Calculated properties

At the r²SCAN+rVV10 level, wurtzite GaN co-doped with Ca (25% of cation sites) and Ge (25% of cation sites) (zero stress, single Ga₂₄Ca₁₂Ge₁₂N₄₈ SQS, monodomain state) (remark: not checked against measurements) shows a stiffness matrix element C11 of 233 GPa, a stiffness matrix element C12 of 117 GPa, a stiffness matrix element C13 of 103 GPa, a stiffness matrix element C33 of 240 GPa and a stiffness matrix element C44 of 68 GPa. At the HSE06 hybrid DFT level, Hf₀.₅Zr₀.₅O₂ (polar orthorhombic, No. 29) doped with La and P on 6.25% and 6.25% of the cation sites respectively (0 GPa, Hf₁₄Zr₁₄La₂P₂O₆₄ quasirandom supercell, single configuration, single domain, 1-axis on the long axis, 3-axis on the polarization vector as defined from cubic fluorite) (remark: not checked against measurements; the polar phase is strongly distorted; a more distorted form of the stress-free polar phase is lower) shows a stiffness matrix element C11 of 207 GPa, a stiffness matrix element C22 of 304 GPa, a stiffness matrix element C33 of 339 GPa, a stiffness matrix element C23 of 125 GPa, a stiffness matrix element C13 of 63 GPa and a stiffness matrix element C12 of 123 GPa. According to r2SCAN meta-GGA, HfO₂ (Pca2₁) ((101) film, 0% biaxial strain, single domain, axis 1 = long axis, axis 3 ∥ P (fluorite reference)) (remark: not checked against measurements) has a stiffness matrix element C11 of 392 GPa, a stiffness matrix element C22 of 419 GPa, a stiffness matrix element C33 of 411 GPa, a stiffness matrix element C23 of 134 GPa, a stiffness matrix element C13 of 112 GPa and a stiffness matrix element C12 of 149 GPa. According to r2SCAN meta-GGA, polar Pca2₁ HfO₂ containing Sr on 3.12% of cation sites together with compensating O-site vacancies on 1.56% of O sites ((111) thin film under -1% epitaxial strain, equal biaxial, one Hf₃₁SrO₆₃ SQS supercell, single-domain, Cartesian 1 along the longest lattice vector of the polar cell, 3 along +P with fluorite as the zero of polarization) (remark: not checked against measurements) has a stiffness matrix element C11 of 397 GPa, a stiffness matrix element C22 of 396 GPa, a stiffness matrix element C33 of 393 GPa, a stiffness matrix element C23 of 131 GPa, a stiffness matrix element C13 of 121 GPa and a stiffness matrix element C12 of 154 GPa. According to r²SCAN+rVV10, wurtzite AlN with 16.7% In on the cation sublattice ((0001) growth plane, 0% biaxial strain, one quasi-random Al₄₀In₈N₄₈ simulation cell, free of domain walls) (remark: not checked against measurements) has a stiffness matrix element C11 of 365 GPa, a stiffness matrix element C12 of 135 GPa, a stiffness matrix element C13 of 106 GPa, a stiffness matrix element C33 of 361 GPa and a stiffness matrix element C44 of 104 GPa. At the DFT-LDA level, polar Pca2₁ Hf₀.₅Zr₀.₅O₂ containing Mg on 3.12% of cation sites together with compensating O-site vacancies on 1.56% of O sites ((111) thin film under -1% epitaxial strain, equal biaxial, one Zr₁₆Hf₁₅MgO₆₃ SQS supercell, single-domain, Cartesian 1 along the longest lattice vector of the polar cell, 3 along +P with fluorite as the zero of polarization) (remark: not checked against measurements) shows a stiffness matrix element C11 of 415 GPa, a stiffness matrix element C22 of 402 GPa, a stiffness matrix element C33 of 389 GPa, a stiffness matrix element C23 of 140 GPa, a stiffness matrix element C13 of 140 GPa and a stiffness matrix element C12 of 174 GPa. At the r²SCAN+rVV10 level, the polar Pca2₁ phase of HfO₂ with 12.5 cat.% Sn (0 GPa, Hf₂₈Sn₄O₆₄ quasirandom supercell, single configuration, single domain, 1-axis on the long axis, 3-axis on the polarization vector as defined from cubic fluorite) (remark: not checked against measurements) shows a stiffness matrix element C11 of 335 GPa, a stiffness matrix element C22 of 405 GPa, a stiffness matrix element C33 of 390 GPa, a stiffness matrix element C23 of 124 GPa, a stiffness matrix element C13 of 81 GPa and a stiffness matrix element C12 of 131 GPa. According to HSE06 hybrid DFT, polar orthorhombic (Pca21) ZrO2 with Gd on 3.12% of the cation sites and Ta on 3.12% of the cation sites (stress-free, one quasi-random Zr30GdTaO64 cell, single domain, axis 1 the long one and 3 along the polarization as counted from fluorite) (remark: not checked against measurements) has a stiffness matrix element C11 of 337 GPa, a stiffness matrix element C22 of 398 GPa, a stiffness matrix element C33 of 389 GPa, a stiffness matrix element C23 of 129 GPa, a stiffness matrix element C13 of 96 GPa and a stiffness matrix element C12 of 130 GPa.